{"formula": "BaPdSb", "sg": "P63/mmc", "xc": "PBEsol+SOC", "electronic density of states near the Fermi level (within about 0.2 eV) [states/eV per atom]": 0.884}
{"formula": "SrPdSe", "sg": "I4_1md, no. 109", "xc": "DFT-PBEsol", "electronic density of states near the Fermi level (within about 0.2 eV) [states/eV per atom]": 0.076}
{"formula": "ZrPd5Ag2", "sg": "I4/mmm, no. 139", "xc": "DFT-r2SCAN", "electronic density of states near the Fermi level (within about 0.2 eV) [states/eV per atom]": 0.331}
{"formula": "ScPt5Sb", "sg": "P4/mmm, no. 123", "xc": "LAK", "electronic density of states near the Fermi level (within about 0.2 eV) [states/eV per atom]": 0.163}
{"formula": "Cr4Zn2CAs", "sg": "P-3m1, no. 164", "xc": "HISS", "electronic density of states near the Fermi level (within about 0.2 eV) [states/eV per atom]": 0.308, "spin polarisation of the electronic states near the Fermi level [%]": 0.42, "largest atomic spin magnetic moment [μB]": 4.198}
{"formula": "epsilon-tricobalt nitride", "case": "+1.6% biaxial strain in the (10-10) plane, other dimensions held", "xc": "DFT-PBEsol", "electronic density of states near the Fermi level (within about 0.2 eV) [states/eV per atom]": 1.222, "spin polarisation of the electronic states near the Fermi level [%]": -49.14, "largest atomic spin magnetic moment [μB]": 0.918, "E_strain [meV/atom]": 8.082, "average in-plane stress (tensile positive) [GPa]": 8.292}
{"formula": "TaPt2Se3Te3", "sg": "Cm, no. 8", "case": "at 8 GPa", "xc": "r2SCAN+D3(BJ)", "electronic density of states near the Fermi level (within about 0.2 eV) [states/eV per atom]": 0.464}
{"formula": "LiMgPtBi", "sg": "F-43m, no. 216", "case": "on the lattice of LiMgPtSb", "xc": "DFT-HSE06", "electronic density of states near the Fermi level (within about 0.2 eV) [states/eV per atom]": 0.117, "VRH shear modulus G [GPa]": 30.98, "Young's modulus (Voigt–Reuss–Hill average) [GPa]": 85.35, "elastic stiffness c11 [GPa]": 135.0, "elastic stiffness c12 [GPa]": 106.8, "elastic stiffness c44 [GPa]": 52.04}
{"formula": "Co8Pt", "sg": "I4/mmm, no. 139", "case": "+0.5% uniaxial strain along [110]", "xc": "DFT-PBEsol", "electronic density of states near the Fermi level (within about 0.2 eV) [states/eV per atom]": 1.082, "spin polarisation of the electronic states near the Fermi level [%]": -66.31, "largest atomic spin magnetic moment [μB]": 1.661, "E_strain [meV/atom]": 0.157, "uniaxial tensile stress (negative in compression) [GPa]": 0.951}
{"formula": "Ti2CoSb", "sg": "P21/m", "case": "on the lattice of Zr2CoSb", "xc": "DFT-r2SCAN", "electronic density of states near the Fermi level (within about 0.2 eV) [states/eV per atom]": 0.762, "VRH shear modulus G [GPa]": 35.24, "Young's modulus (Voigt–Reuss–Hill average) [GPa]": 85.48, "Poisson's ratio ν_H in the Hill approximation": 0.213, "polycrystalline longitudinal sound velocity [km s⁻¹]": 4.081, "polycrystalline transverse sound velocity [km s⁻¹]": 2.465}
{"formula": "RhNiAl", "sg": "P3m1, no. 156", "xc": "DFT (LDA)", "electronic density of states near the Fermi level (within about 0.2 eV) [states/eV per atom]": 1.126, "largest atomic spin magnetic moment [μB]": 0.000}
{"formula": "FePt2Ni", "sg": "P4/mmm, no. 123", "case": "+0.75% biaxial strain in the (001) plane", "xc": "r2SCAN+SOC", "electronic density of states near the Fermi level (within about 0.2 eV) [states/eV per atom]": 0.611, "largest atomic spin magnetic moment [μB]": 3.437, "largest single-atom μ_orb (magnitude) [μB]": 0.073}
{"formula": "TiWPt2Al4", "sg": "Pmm2, no. 25", "xc": "DFT (LDA)", "electronic density of states near the Fermi level (within about 0.2 eV) [states/eV per atom]": 0.530}
{"formula": "Ti", "sg": "Im-3m", "xc": "PBEsol+SOC", "electronic density of states near the Fermi level (within about 0.2 eV) [states/eV per atom]": 2.300, "average Fermi velocity [10⁵ m/s]": 2.965}
{"formula": "LuPb", "sg": "I4_1/amd, no. 141", "case": "on the lattice of UPb", "xc": "rMS-RPBEl", "electronic density of states near the Fermi level (within about 0.2 eV) [states/eV per atom]": 0.376, "average Fermi velocity [10⁵ m/s]": 5.048}
{"formula": "EuAg2Si2", "sg": "I4/mmm", "case": "-1.6% biaxial strain in the (110) plane", "xc": "DFT-r2SCAN", "electronic density of states near the Fermi level (within about 0.2 eV) [states/eV per atom]": 0.919, "spin polarisation of the electronic states near the Fermi level [%]": 71.85, "largest atomic spin magnetic moment [μB]": 6.409}
{"formula": "Ti2CoNiSi2", "sg": "R3m, no. 160", "case": "+3% biaxial strain in the (0001) plane", "xc": "TM", "remark": "doubtful: the average over energy may be far from the value at the Fermi level itself, and can even change the other way", "electronic density of states near the Fermi level (within about 0.2 eV) [states/eV per atom]": 0.758}
{"formula": "BaAu4Bi4", "sg": "I4/m, no. 87", "xc": "rMS-RPBEl", "remark": "doubtful", "electronic density of states near the Fermi level (within about 0.2 eV) [states/eV per atom]": 0.353}
{"formula": "bcc elemental chromium", "case": "-1% biaxial strain in the (001) plane", "xc": "TPSS", "electronic density of states near the Fermi level (within about 0.2 eV) [states/eV per atom]": 0.674, "average Fermi velocity [10⁵ m/s]": 5.470, "E_strain [meV/atom]": 4.365, "average in-plane stress (tensile positive) [GPa]": -6.215}
{"formula": "PtPd4Zn5", "sg": "P4/mmm, no. 123", "xc": "DFT (LDA)", "electronic density of states near the Fermi level (within about 0.2 eV) [states/eV per atom]": 0.329}
{"formula": "YScGe", "sg": "I4/mmm", "case": "on the lattice of YNbGe", "xc": "DFT-r2SCAN", "electronic density of states near the Fermi level (within about 0.2 eV) [states/eV per atom]": 1.173}
{"formula": "Nb3Pt2", "sg": "P6_3/mmc, no. 194", "xc": "DFT-r2SCAN", "electronic density of states near the Fermi level (within about 0.2 eV) [states/eV per atom]": 0.839}
{"formula": "ZrIr6Al", "sg": "P4/mmm", "xc": "r2SCAN+SOC", "electronic density of states near the Fermi level (within about 0.2 eV) [states/eV per atom]": 0.777}
{"formula": "Mg4Pd3Au", "sg": "R-3m, no. 166", "xc": "rMS-RPBEl", "electronic density of states near the Fermi level (within about 0.2 eV) [states/eV per atom]": 0.336}